Computed values

When 2H-CrSe2 is calculated with LDA (VWN) (remark: doubtful: it includes the strain energy of another functional's geometry), the E − E_1T is -153.4 meV atom⁻¹.